rev-vdW-DF2 gives TaS$_2$ (tantalum disulfide) (space group R-3m, #166) (+0.75% [11-20]/[0001] shear strain) a mean density of states in a window of roughly ±0.2 eV centred on E$_F$ of 0.504 states/eV per atom, a ⟨v$_F$⟩ of 5.192 10⁵ m/s, an elastic strain energy of 0.031 meV/atom and a shear stress component of 0.068 GPa.
GGA-PBEsol gives CuIn$_2$Bi (space group R3m, #160) a mean density of states in a window of roughly ±0.2 eV centred on E$_F$ of 0.439 states/eV per atom and a ⟨v$_F$⟩ of 9.147 10⁵ m/s.